{"compound": "C6H6CuN8O4", "space_group": "P21/c", "system": "(1 0 -1) face, OH-terminated, with N beneath", "method": "r²SCAN+rVV10", "specific surface energy [J m-2]": 0.3}
{"compound": "nickel palladium silicide Ni3PdSi4", "space_group": "Pmm2", "system": "(0 1 0) face, terminated by a half-occupied layer of PdSi, with NiSi beneath", "method": "r2SCAN", "specific surface energy [J m-2]": 1.2}
{"compound": "Ba2O2SeTeZn2", "space_group": "P3m1", "system": "(11-20) face, Ba2O2SeTeZn2-terminated, with Ba2O2SeTeZn2 beneath", "method": "r2SCAN", "specific surface energy [J m-2]": 0.4}
{"compound": "Ta-W compound TaW", "space_group": "Imma", "system": "(0 1 1) face, Ta-terminated, with W beneath", "method": "r2SCAN", "specific surface energy [J m-2]": 3.4}
{"compound": "BeCu2Se4Si", "space_group": "I-42m", "system": "(1 0 2) face, BeCu2Se4Si-terminated, with BeCu2Se4Si beneath", "method": "r2SCAN", "specific surface energy [J m-2]": 0.4}
{"compound": "B19 TiPt", "space_group": "Pmma", "system": "(001) surface, ending in Pt over Ti", "method": "r2SCAN", "specific surface energy [J m-2]": 1.9}
{"compound": "barium palladium antimonide Ba3Pd2Sb4", "space_group": "C2/m", "system": "(0 0 1) face, Sb-terminated, with Ba beneath", "method": "r²SCAN+rVV10", "specific surface energy [J m-2]": 0.7}
{"compound": "BaSi2O4(OH)2·2H2O", "space_group": "P21/c", "system": "(100) surface, ending in H over half a plane of O2H2 and OH", "method": "r2SCAN", "specific surface energy [J m-2]": 0.3}
{"compound": "Sr-Au-Sn compound SrAu2Sn2", "space_group": "P4/nmm", "system": "(0 0 1) face, terminated by a half-occupied layer of Au, with Sn beneath", "method": "r2SCAN", "specific surface energy [J m-2]": 0.8}
{"compound": "AgBS2", "space_group": "C2/c", "system": "(010) surface, ending in 2 S over Ag", "method": "r²SCAN+rVV10", "specific surface energy [J m-2]": 0.2}
{"compound": "BaMg4Zn", "space_group": "Pmma", "system": "(001) surface, ending in Ba over 2 Mg", "method": "r2SCAN", "specific surface energy [J m-2]": 0.5}
{"compound": "Ti2V2C3", "space_group": "C2/m", "system": "(100) surface, ending in half a plane of C over Ti", "method": "r2SCAN", "specific surface energy [J m-2]": 3.3}
{"compound": "S2Sb", "space_group": "C2/m", "system": "(3 1 -2) face, S-terminated, with S, S and SbS beneath", "method": "r²SCAN+rVV10", "specific surface energy [J m-2]": 0.4}
{"compound": "Ca2CoWO6", "space_group": "P21/c", "system": "(001) surface, ending in half a plane of Ca2O2 over 2 O", "method": "r²SCAN+U", "specific surface energy [J m-2]": 1.4}
{"compound": "uranium ruthenium antimonide URuSb2", "space_group": "P4/nmm", "system": "(0 0 1) face, terminated by a half-occupied layer of Sb, with U beneath", "method": "r2SCAN", "specific surface energy [J m-2]": 0.9}
{"compound": "magnesium niobium oxide MgNb2O4", "space_group": "Pbcm", "system": "(1 1 0) face, terminated by 2 Nb, with 3 O beneath", "method": "r2SCAN", "specific surface energy [J m-2]": 1.8}
{"compound": "tantalum nickel phosphide Ta4NiP", "space_group": "P4/mcc", "system": "(1 0 0) face, terminated by a half-occupied layer of P, with Ta beneath", "method": "r2SCAN", "specific surface energy [J m-2]": 2.5}
{"compound": "Sr-In-Bi compound Sr5In2Bi6", "space_group": "Pbam", "system": "(0 1 0) face, Sr-terminated, with Bi beneath", "method": "r²SCAN+rVV10", "specific surface energy [J m-2]": 0.7}
{"compound": "GdAl2Si2", "space_group": "P-3m1", "system": "(0001) surface, ending in Al over Si", "method": "r2SCAN", "specific surface energy [J m-2]": 0.9}
{"compound": "C2H12F6N2O6P2U2", "space_group": "P-1", "system": "(-1 1 1) face, H-terminated, with HF beneath", "method": "r²SCAN+rVV10", "specific surface energy [J m-2]": 0.5}
{"compound": "AlFO4Sr3", "space_group": "I4/mcm", "system": "(1 0 0) face, Sr-terminated, with 2 O beneath", "method": "r2SCAN", "remark": "The ionisation energy lies outside the usual range, so it may be wrong; The electron affinity lies outside the usual range, so it may be wrong", "specific surface energy [J m-2]": 1.1}
{"compound": "L12 AuCu3", "system": "(1 1 1) face, AuCu3-terminated, with AuCu3 beneath", "method": "r2SCAN", "specific surface energy [J m-2]": 1.3}
{"compound": "B6CdH12N4O10", "space_group": "Fdd2", "system": "(1 0 0) face, terminated by O (out of CdN2O2), with B (out of NH3BO), O, B, a half-occupied layer of H, a half-occupied layer of O, a half-occupied layer of H, NH3O (out of NH3BO), HB, CdN2O (out of CdN2O2) and HB beneath", "method": "r²SCAN+rVV10", "specific surface energy [J m-2]": 0.8}
{"compound": "BNa2O5U", "space_group": "Cmcm", "system": "(0 0 1) face, terminated by a half-occupied layer of Na, with O beneath", "method": "r²SCAN+U", "specific surface energy [J m-2]": 0.9}
{"compound": "LiEuSb", "space_group": "Pnma", "system": "(100) surface, ending in half a plane of Eu over Li, Sb, Sb, Li, 2 Eu and Li", "method": "r²SCAN+rVV10", "specific surface energy [J m-2]": 0.9}
{"compound": "Cr-Al compound Cr3Al", "space_group": "Pm-3n", "system": "(1 1 0) face, terminated by a half-occupied layer of Al, with 2 Cr beneath", "method": "r2SCAN", "specific surface energy [J m-2]": 2.0}
{"compound": "rock-salt barium telluride", "system": "(2 1 0) face, terminated by a half-occupied layer of BaTe, with BaTe beneath", "method": "r²SCAN+rVV10", "specific surface energy [J m-2]": 0.6}
{"compound": "ordered Mg0.5Zn0.5O", "space_group": "Pmc21", "system": "(0 1 0) face, ZnO-terminated, with MgO beneath", "method": "r2SCAN", "specific surface energy [J m-2]": 1.2}
{"compound": "phosphorus", "space_group": "P-3m1", "system": "(0001) face, P-terminated, with P beneath", "method": "r²SCAN+rVV10", "specific surface energy [J m-2]": 0.1}
{"compound": "CsSH", "space_group": "I4/m", "system": "(211) surface, ending in H over Cs2S2", "method": "r²SCAN+rVV10", "specific surface energy [J m-2]": 0.3}
{"compound": "Mg2O8Te3", "space_group": "C2/c", "system": "(1 0 0) face, terminated by a half-occupied layer of O, with a half-occupied layer of Te, a half-occupied layer of O and O beneath", "method": "r2SCAN", "specific surface energy [J m-2]": 0.5}
{"compound": "α-zirconium monosilicide", "system": "(2 1 0) face, Si-terminated, with Zr beneath", "method": "r2SCAN", "specific surface energy [J m-2]": 1.6}